Simulation summary

Crystal & Space group & Case & Method & Remark & Result \\
\hline
zincblende NY & - & V(Y)×, Y-rich case, periodic cell with 32 atoms & rSCAN & doubtful: it includes the strain energy of another functional's geometry & defect formation enthalpy ΔH_f 9.35 eV \\
ordered AlP0.8As0.2(100) & Imm2 & d_slab = 7.8 Å & PBE+D3(BJ) & - & conduction band minimum below the vacuum level 4.24 eV \\
CaAg4Bi2 & R-3m & - & MACE-MPA-0 (machine-learned potential) & without LO-TO splitting & ω_max(Γ) 136 cm⁻¹ \\
ordered Sn0.5Si0.5O2 & Pc & - & GGA-PBEsol & - & minimum interatomic distance 1.633 angstrom \\
hexagonal WC & P-6m2 & Mo substituting for W, 25% Mo & GGA-PBE & - & cell parameter a 2.919 angstrom; c 2.841 angstrom; avg. dopant–NN distance (6 neighbors) 2.206 angstrom; ΔV/V (per-atom volumes) -0.300 % \\
C15b CaMgNi4 & - & Cd(Mg), 1/4 substitution & MACE-MPA-0 (machine-learned potential) & - & energy of substitution 0.29 eV \\
Ag2Th(11-20) & P6/mmm & d_slab = 4.8 Å & r²SCAN & - & vacuum work function 3.83 eV \\
BiInSe3 & P21/m & two-dimensional structure, number of layers: 2 & PBE0@PBE & - & VBM depth below vacuum 6.20 eV \\
Al2CoMn & P4/mmm & - & GGA-PBEsol & - & magnetic moment 0.38 μB per atom \\
ordered Nb3Al0.5In0.5 & Pm-3 & - & GGA-PBEsol & doubtful: it includes the strain energy of another functional's geometry & energy relative to the composition-weighted average of Nb3Al and Nb3In in their Pm-3n forms 0.099 meV per atom \\
dhcp Al(0001) & - & d_slab = 16.6 Å & LDA & - & density of states within about 0.2 eV of the Fermi energy 0.429 states/eV per atom \\
CuSbSr & P63/mmc & Sc(Sr), 12.5% Sc doping & r²SCAN & - & cell parameter a 4.482 angstrom; c 8.719 angstrom; avg. dopant–NN distance (12 neighbors) 3.288 angstrom; ΔV/V (per-atom volumes) -3.336 % \\
hexagonal CsMgCl3 & P63/mmc & (11-20) surface, 14.9 Å film & GGA-PBE & - & avg. NN distance r_NN 2.712 angstrom; distance between the top and bottom atomic planes of the slab 14.37 angstrom; minimum interatomic distance 2.449 angstrom \\
ordered Ti2In0.5Al0.5N & P-6m2 & - & LDA & - & density of states within about 0.4 eV of the Fermi energy 0.495 states/eV per atom \\
AgAlCo4Ti2(100) & Cmmm & d_slab = 9.1 Å & GGA-PBEsol & - & computed E_g 0.00 eV \\
alumotantite (AlO4Ta) & - & (010) face, d_slab = 16.9 Å & GGA-PBE & doubtful: it includes the strain energy of another functional's geometry & surface energy σ 1.26 J m-2 \\